Computed values

intermetallic Mn2Ni3Sn2 [No. 115] was studied in r2SCAN meta-GGA, where its enthalpy of formation equals -0.2 eV atom⁻¹.
Na4B2O5 [No. 15] was studied in r2SCAN meta-GGA, where its enthalpy of formation equals -2.2 eV atom⁻¹.
LiPdH [P4/mmm] was studied in r2SCAN meta-GGA, where its enthalpy of formation equals -0.4 eV atom⁻¹.
Rb3Au3Sb2 (rubidium gold antimonide) [No. 166] was studied in r2SCAN+rVV10, where its enthalpy of formation equals -0.5 eV atom⁻¹.
Within r2SCAN+rVV10, NiPtO4 (nickel platinum oxide) [No. 13] is found to have an enthalpy of formation of -0.7 eV atom⁻¹.
Within r2SCAN meta-GGA, Mo2ReSi6 (molybdenum rhenium silicide) [No. 71] is found to have an enthalpy of formation of -0.4 eV atom⁻¹.
Within r2SCAN+rVV10, KBaP7 (potassium barium phosphide) [No. 11] is found to have an enthalpy of formation of -0.5 eV atom⁻¹.
Within r2SCAN meta-GGA, Ni4CdAs2 (nickel cadmium arsenide) [No. 136] is found to have an enthalpy of formation of -0.1 eV atom⁻¹.
Within r2SCAN meta-GGA, Ca3Mg4Si4 [Cm] is found to have an enthalpy of formation of -0.4 eV atom⁻¹.
NaLiS (sodium lithium sulfide) [No. 129] was studied in r2SCAN meta-GGA, where its enthalpy of formation equals -1.4 eV atom⁻¹.
kieserite-type MgSeO4·H2O was studied in DFT (PBEsol), where its enthalpy of formation equals -1.4 eV atom⁻¹. In the lab, MgSeO4(H2O)1 (phase not stated) shows a formation enthalpy of -1298.2 kJ/mol, or -1.495 eV/atom (powder, 298.15 K, solution calorimetry).
Within r2SCAN+rVV10, Ba2ZnP2 (barium zinc phosphide) [No. 72] is found to have an enthalpy of formation of -1.1 eV atom⁻¹.
Within r2SCAN meta-GGA, GaAlO3 (gallium aluminum oxide) [No. 33] is found to have an enthalpy of formation of -2.7 eV atom⁻¹.
Within r2SCAN meta-GGA, intermetallic UAl2 [No. 194] is found to have an enthalpy of formation of -0.3 eV atom⁻¹. Experiment gives UAl2 (Fd-3m) a formation enthalpy of -22.3 kcal/mol.
intermetallic URuAl [No. 189] was studied in r2SCAN meta-GGA, where its enthalpy of formation equals -0.5 eV atom⁻¹.
Pa2Ni6Ir2P (protactinium nickel iridium phosphide) [No. 38] was studied in r2SCAN meta-GGA, where its enthalpy of formation equals -0.6 eV atom⁻¹.
Within r2SCAN meta-GGA, Ir2O3 [R-3c] is found to have an enthalpy of formation of -0.5 eV atom⁻¹.
Rb2LiLuCl6 (rubidium lithium lutetium chloride) [No. 87] was studied in r2SCAN+rVV10, where its enthalpy of formation equals -2.5 eV atom⁻¹.
Within r2SCAN meta-GGA, Ag2Au3S5 (silver gold sulfide) [No. 12] is found to have an enthalpy of formation of -0.1 eV atom⁻¹.
PbHg2F6 (lead mercury fluoride) [No. 71] was studied in r2SCAN meta-GGA, where its enthalpy of formation equals -1.9 eV atom⁻¹.
CuTaTe2 (copper tantalum telluride) [No. 11] was studied in r2SCAN+rVV10, where its enthalpy of formation equals -0.3 eV atom⁻¹.
intermetallic BaCe4Rh5 [No. 11] (without spin polarization) was studied in DFT (PBE), where its enthalpy of formation equals -0.6 eV atom⁻¹.
Within DFT (PBE), IrPtSn2 [P-3m1] is found to have an enthalpy of formation of -0.4 eV atom⁻¹.
K3Nb3O6(BO3)2 [P31m] was studied in r2SCAN meta-GGA, where its enthalpy of formation equals -2.7 eV atom⁻¹.